Simulation summary

r2SCAN+rVV10 predicts that an antipolar o-HfO2 (210) film (Pbca, freestanding, 8 cation layers thick) (indexed on a 10.0 × 5.2 × 5.0 Å cell, bare) (remark: not checked against measurements) has an effective coordination number in cation layer 1 from the surface, averaged over both faces of 5.3, an effective coordination number in cation layer 2 from the surface, averaged over both faces of 6.7, an effective coordination number in cation layer 3 from the surface, averaged over both faces of 6.9 and an effective coordination number in cation layer 4 from the surface, averaged over both faces of 6.9. r2SCAN+rVV10 predicts that the 8-cation-layer unsupported (100) slab of anatase TiO2 (space group I41/amd) (2×1 cell, with 4 × (O replaced by NH) on each face per 72 Å² cell) (remark: not checked against measurements) has a mean bond length of N bound to 3 cations (inside the film) of 1.89 Å and a mean Bader charge of N bound to 3 cations (inside the film) of -1.34 e. r2SCAN on HSE06 geometries predicts that Co on In's site in bixbyite In2O3 (Ia-3) (charge 0, spin 2, on the In site with 6 O at a mean 2.18 Å, about S6 symmetry, nucleus: In with 6 O at 2.13 to 2.24 Å, 3.81 Å from the atom with the most spin, mean of 6 alike) (remark: the sign means little, as η is near 1) has a NQCC of ¹¹⁵In of 110 MHz. PBEsol ΔSCF on r2SCAN+rVV10 geometries predicts that a C atom (bonded to 2 H and 2 C) of intact adsorbed EtCOOH on dehydrated amorphous SiO2 with strained, exposed Si sites and 1.4 free OH/nm² (coverage 0.69 per nm²) (remark: its lab check passed, but had no case like this; one small patch, and a learned potential made the glass; the surface is metastable, as it has a lower form; at best metastable, as a reacted form is lower) has a BE(C 1s) relative to E_vac of the surface prior to adsorption (single-line experimental calibration) of 292.00 eV. rev-vdW-DF2 gives Al–acac bond breaking (Al(acac)I* → AlI* + acac*) on the Al/Sc-terminated Al3Sc(111) slab (acac: acetylacetonate) (remark: this method missed its lab check; DFT didn't follow the whole path) an activation energy from the adsorbed reactant of 0.93 eV. r2SCAN+rVV10 gives a C atom (bonded to 2 C and O, and to N of the surface) of intact adsorbed acetylacetone (enol) on clean AlN(10-10) (coverage 1.08 per nm²) (remark: at best metastable, as a reacted form is lower) a length of the shortest carbon–carbon bond of 1.50 Å, a length of the longest carbon–carbon bond of 1.53 Å, a bond distance R(C–O) of 1.57 Å, an interatomic distance of the C-N bond (adsorbate to substrate) of 1.46 Å and a z − z(top heavy atom of the adsorbate-free surface) of 1.5 Å. r2SCAN meta-GGA predicts that a Ga atom (bonded to 5 O; to 6 O without the defect; 2.30 Å from the defect) at an O vacancy (charge 0; the missing O was bonded to 1 In and 2 Ga; nearest metals Ga at 2.0 Å, In at 2.1 Å, Ga at 2.3 Å, In at 2.4 Å and In at 3.2 Å) in amorphous indium-gallium oxide (2:1 In:Ga) (remark: not checked against measurements; a learned potential made the glass; with the core hole its sign may differ) has an initial-state Ga 1s binding energy relative to the average for gallium in the defect-free film of 0.36 eV and an initial-state ΔBE(Ga 1s) vs. the same atom without the defect of 0.48 eV. DD-PBE0 predicts that an interstitial N2 molecule in a-InGaZnO of composition In:Ga:Zn = 2:1:2 (at a site beside a void where it rests at charge 0 as an N2 molecule, with N bonded to In at 2.59 Å, and N bonded to no metal, Fermi level at the conduction band minimum, against N2 gas) (remark: a learned potential made the glass; not checked against measurements; without dispersion; one site in one model) has an energy required to form the defect in charge state 0 of 0.90 eV. r2SCAN meta-GGA gives an O atom (bonded to 2 In and 1 Zn; 3.69 Å from the defect) at interstitial H (charge +1; as a hydroxyl; nearest metals Zn at 2.4 Å, Zn at 2.4 Å, In at 2.7 Å, In at 3.4 Å and Ga at 3.5 Å) in amorphous In-Ga-Zn oxide (In:Ga:Zn = 2:2:1) (remark: not checked against measurements; a learned potential made the glass; without the cell's charged background, about 0.2 eV higher per unit of positive charge; with the core hole its sign may differ) an initial-state O 1s binding energy relative to the average for oxygen in the defect-free film of -0.12 eV and an initial-state ΔBE(O 1s) vs. the same atom without the defect of -0.03 eV. r2SCAN meta-GGA gives an O atom (bonded to 1 In, 1 Ga and 1 Zn; 2.93 Å from the defect) at interstitial H (charge -1; as H on metal; nearest metals Zn at 1.6 Å, Zn at 1.7 Å, In at 2.6 Å, Ga at 2.9 Å and Zn at 3.2 Å) in amorphous InGaZnO_x (In/Ga/Zn molar ratio 2/1/1) (remark: not checked against measurements; a learned potential made the glass; usually not the lowest form at this charge; includes a lasting rearrangement of the glass; without the cell's charged background, about 0.2 eV higher per unit of positive charge; with the core hole its sign may differ) an initial-state O 1s binding energy relative to the average for oxygen in the defect-free film of 0.00 eV and an initial-state ΔBE(O 1s) vs. the same atom without the defect of -0.14 eV. r2SCAN-D4/SMD//B3LYP-D4 with no outer waters gives the reaction of [TaO(OH)3(H2O)2] with C6H8O7 in water to give [Ta(C6H6O7)(OH)3(H2O)] and 2 H2O (ligand, in any protonation state: citrate) (remark: not checked against measurements, and ωB97M-V/SMD's mean absolute error on binding constants is 8.1 log units) a log10 equilibrium constant (25 °C) of 13.1. r2SCAN meta-GGA predicts that an O atom (bonded to 4 Zn; 2.92 Å from the defect) at an O vacancy holding one H (charge -1; as H on metal; the missing O was bonded to 4 Zn; nearest metals Zn at 1.8 Å, Zn at 1.9 Å, Zn at 2.2 Å, Zn at 2.8 Å and Zn at 3.4 Å) in amorphous In-Zn oxide (In:Zn = 1:5) (remark: such values missed their lab check; a learned potential made the glass; it may ionize in a larger cell; metals trap two of the electrons, and in HSE06 such forms are almost never as stable as charge +1) has a ¹⁷O quadrupolar coupling constant C_Q of -2.47 MHz and an asymmetry ηQ of the quadrupole coupling tensor of 0.58. RPBE//r2SCAN+rVV10 gives the reaction Si(nPr)(OMe)3 → C6H15O3Si* + H* (by C-H scission; Si(nPr)(OMe)3 = trimethoxy(propyl)silane) on bare W(110) (1.13 nm² cell) (remark: r2SCAN+rVV10 missed its lab check on barriers) a ΔETS (vs. separated reactants) of 0.68 eV. TASK gives O_i point defect near the interface of a-Al2O3 on a-InGa3Zn2O8 (1.6 Å into the amorphous InGa3Zn2O8 from interface 2, bonded to 1 O at charge +2, bonded to 2 Ga + 1 Zn at charge -2) (remark: one site in one model; the glass itself may hold the carrier; includes a wider rearrangement of the stack; the same calculation in HSE06 missed its lab check) a thermodynamic charge-state transition energy (0/-2) measured from the valence band top of amorphous InGa3Zn2O8 of 0.79 eV. transition-state theory on r2SCAN+rVV10 (no better than guessing on published processes) predicts that the initial uptake of tetrakis(dimethylamido)hafnium after the inhibitor C6H6 (100 Pa; a layer with a one-molecule gap in each cell wherever it stays) on bare W(110) surface relative to amorphous HfO2 with 6.7 OH nm⁻² (precursor at 10 Pa) (remark: this method missed its lab check on sticking probabilities; first steps on ideal surfaces, not a film's selectivity; one patch of a glass that a learned potential made; this approach missed its lab check on selectivity; uptake on W(110) is rough) has a log10 of the relative uptake rate on W(110) versus HfO2 at 150 °C of -1.3, a log10 of the relative uptake rate on W(110) versus HfO2 at 250 °C of -3.1 and a log10 of the relative uptake rate on W(110) versus HfO2 at 350 °C of -4.3. CCSD(T) with measured sublimation enthalpies predicts that the reaction Mo(PhMe)2(g) + 3 (CH3)3CNH2(g) → Mo(s) + 3 CH3C(CH2)CH3(g) + 3 CH3CN(g) + 4 C2H4(g) has a reaction enthalpy at 298 K of 5.18 eV. r2SCAN meta-GGA gives interstitial Si in IrSi (Pnma) (remark: this method missed its lab check on diffusion in compounds; the perfect crystal would probably distort at 0 K; a lower path may exist; the crystal distorts easily, so it may depend on the cell; may not be converged with the cell's size) an activation energy for diffusion along a (formation + migration), stoichiometric crystal at 300 °C of 4.34 eV. PBE0-D3(BJ)//ωB97X-D3(BJ) predicts that the gas-phase dissociative electron attachment e⁻ + GeHEt2 → GeEt2 + H⁻ (remark: not checked against measurements) has a thermodynamic energy threshold E_thr at 0 K of 1.75 eV. r2SCAN+rVV10 predicts that tetragonal (P42/nmc) ZrO2 with Si on 6.25% of the cation sites (clamped to the polar phase's (111) plane at +1% biaxial strain, in its own lowest orientation, one quasi-random Zr30Si2O64 cell) (remark: not checked against measurements; the tetragonal cell is distorted, and is tetragonal only on average) has a tr(ε∞)/3 of 4.94. DFT (PBEsol) predicts that site-exchange disorder in Ti3Al (No. 194) (long-range order parameter 0.00, where 1 is ordered and 0 random) has a density of 4.33 g/cc and a (V − V_perfect)/V_perfect at equal number of lattice sites (uncertainty ≥ 0.5 pp) of 1.2 %. PBEsol on r2SCAN+rVV10 geometries predicts that Al_Hf–V_O complex at the 180° (010) domain wall in orthorhombic Pca2_1 Hf0.5Zr0.5O2 (with the tetragonal pattern reversed and the polar layers in register, which is locally Pbca, cations ordered in planes that alternate along c, charge +1, defect at (0, 0, 0) and (-0.25, -0.25, -0.25) of the non-polar parent's cell, 3-fold O site, one defect per 53 Å² of wall, wall moving with oxygen crossing the cation plane) (remark: not checked against measurements) has an energy barrier for moving the defect-free domain wall over the same wall area of 0.729 eV. HSE06 hybrid DFT predicts that As on Al's site in α-Al2O3 (R-3c) (charge -1, spin 1/2, about C3 symmetry, nucleus: Al with 6 O at 1.79 to 1.99 Å, 3.94 Å from the atom with the most spin, mean of 3 alike) (remark: the isotropic part lacks core polarization) has a smallest-magnitude principal value of the ²⁷Al hyperfine tensor of 1.24 MHz, a principal ²⁷Al hyperfine coupling of second-largest magnitude of 1.64 MHz and a principal ²⁷Al hyperfine coupling of largest magnitude of 2.61 MHz. HSE06 on r2SCAN geometries gives an O atom (bonded to 1 Ga and 2 Zn; 2.98 Å from the defect) at an O vacancy holding two H (charge +2; as one H on metal and a hydroxyl; the missing O was bonded to 2 Ga and 1 Zn; nearest metals Ga at 1.8 Å, Ga at 1.9 Å, Zn at 2.3 Å, Zn at 2.7 Å and Zn at 3.6 Å) in amorphous Ga-Zn oxide (Ga:Zn = 1:2) (remark: such values missed their lab check; a learned potential made the glass) a ¹⁷O quadrupolar coupling constant C_Q of 4.54 MHz. RPBE//rev-vdW-DF2 gives AlF overlayer on Rh(111) (1.01 nm² cell) (remark: not checked against measurements; lies above a mixture of thinner and denser layers in rev-vdW-DF2) an average E_ads at 4.0 adsorbates/nm², negative for exothermic adsorption of -2.97 eV, an average E_ads at 6.0 adsorbates/nm², negative for exothermic adsorption of -2.94 eV and an average E_ads at 9.9 adsorbates/nm², negative for exothermic adsorption of -2.93 eV. ωB97X-D3(BJ) gives gaseous Sb(OMe)3⁺ (doublet, cation of: trimethoxoantimony) a net Hirshfeld charge on the Sb atom of 0.81 e, a lowest net charge (Hirshfeld) on an individual methoxido ligand of -0.07 e, a maximum Hirshfeld group charge q(OMe) of an individual methoxo ligand of 0.32 e, a Hirshfeld Nα − Nβ for the Sb atom of 0.01, a lowest single-ligand methoxide spin population (Hirshfeld analysis) of 0.00 and a maximum Hirshfeld spin on an individual OCH₃ fragment of 0.96. HSE06 hybrid DFT predicts that a near-interface carbon interstitial in SiO2/4H-SiC(1-100) (0.9 Å into the 4H-SiC from interface 1, bonded to 3 C at charge +2, bonded to 3 C + 1 Si at charge -4) (remark: one site in one model; the defect moves or rebonds away from this site) has a total spin magnetic moment (q = -1) of 1 μ_B, a d(C–C), shortest bond of the C atom, q = -1 of 1.482 Å, an IAO-based partial atomic charge on C at total charge -1 of -0.05 e and a peak single-atom spin from Hirshfeld population analysis, on C, in the -1 charge state of 0.31 μ_B. HSE06-D3(BJ)//r2SCAN+rVV10 with a ωB97M-V cluster correction gives the etch step (*Si)(*SiH)2SiH + HBr(g) → (*Si)(*SiH)2SiBr + H2(g) (HBr replacing H) on (110) surface of silicon with every outermost atom terminated by a single hydrogen atom (1.25 nm² cell) (remark: not checked against measurements) a reactant adsorption energy (negative if bound) of -0.12 eV, a reaction energy ΔEr (free reactants → free products) of -0.90 eV and a relative energy of the adsorbed product state (separated reactants = 0) of -0.18 eV. scalar-relativistic PBE0 predicts that a two-atom system of uncharged N and As in free space (lowest electronic state found, relative to the separate atoms) (remark: not checked against measurements) has a pair interaction energy at an interatomic distance of 1.5 Å of -4.283 eV. binary-encounter-Bethe (BEB) theory on Hartree-Fock orbitals with an ωB97M-V threshold predicts that gaseous Ti(OEt)2 (name: diethoxotitanium) (remark: not checked against measurements; Hartree-Fock's electronic state may differ from DFT's) has a σ_max (total electron-impact ionization) of 17.5 Å² and an electron energy at the peak of the ionisation cross section of 81 eV. r2SCAN+rVV10 predicts that a surface Al atom (bonded to 6 Ni and 2 Al, and to N of the adsorbate; 0.2 Å above the adsorbate-free surface's top heavy atom) beside intact adsorbed aniline on bare NiAl(110) (coverage 1.08 per nm²) has a shortest Al-Ni bond distance of 2.51 Å, a d_max(Al–Ni) of 2.67 Å, a bonded Al–Al distance of 2.88 Å and a bond length between surface Al and adsorbate N of 2.16 Å. B3LYP-D4/C-PCM predicts that the first transition state for Si-O bond cleavage by F⁻ in the SiO2 cluster model Si(OSiH3)2(OH)-OSiH3 in water (3 further explicit waters, etchant at 1 mol/L, associative path; at this point: Si-F forms) has an internuclear distance of the scissile Si–O bond to the leaving group of 1.648 Å, an absolute value of the imaginary frequency of 128 cm-1, a length of the forming Si–F bond of 2.125 Å and an angle between the forming bond and the leaving-group bond of 83 deg. r2SCAN meta-GGA predicts that an O atom (bonded to 3 In and 1 Zn; 3.25 Å from the defect) at an O vacancy holding two H (charge +2; as one H on metal and a hydroxyl; the missing O was bonded to 3 In and 1 Ga; nearest metals Ga at 1.9 Å, In at 2.3 Å, In at 2.4 Å, In at 2.6 Å and In at 3.5 Å) in amorphous InGaZnO4 of low density (5.53 g/cm³) (remark: such values missed their lab check; a learned potential made the glass; includes a lasting rearrangement of the glass) has a ¹⁷O quadrupolar coupling constant C_Q of -1.64 MHz and an asymmetry ηQ of the quadrupole coupling tensor of 0.30.